## HfAgCu4 intermetallic in F-43m
r2SCAN meta-GGA results
E_form: -0.15 eV per atom

## Cu2Al2S2TeSe in P1
DFT-LDA results
cell volume per atom: 20.6 Å³/atom

## InGa3As3N in Pm, +1.2% uniaxial strain along [001]
PET-MAD-S 1.6 (machine-learned potential) results
total energy per atom referenced to zero strain: 1.057 meV/atom
uniaxial stress (tension positive): 1.370 GPa

## Y3Te2Se in P-3m1
GGA-PBEsol results
E_form: -1.53 eV per atom

## silver tin antimonide (Ag4SnSb) in P4/mmm, +0.5% biaxial strain in the (110) plane
r2SCAN+SOC results
average DOS within approximately ±0.2 eV of the Fermi level: 0.332 states/eV per atom
total energy per atom referenced to zero strain: 0.280 meV/atom
avg. in-plane stress (+ = tension): 0.444 GPa

## Ti4IrCu intermetallic in P4/mmm
HSE06 hybrid DFT results
average DOS within approximately ±0.2 eV of the Fermi level: 0.385 states/eV per atom
G_VRH: 81.79 GPa
E_Hill: 209.6 GPa
elastic stiffness c11: 295.1 GPa
elastic stiffness c12: 94.73 GPa
elastic stiffness c13: 121.9 GPa

## Sr4ZnIn in P4/mmm, -1.2% uniaxial strain along [001]
GGA-PBEsol results
average DOS within approximately ±0.2 eV of the Fermi level: 0.734 states/eV per atom
total energy per atom referenced to zero strain: 0.376 meV/atom
uniaxial stress (tension positive): -0.306 GPa

## YTeBr in Pmmn
HSE06+D3 results
theoretical Eg: 2.06 eV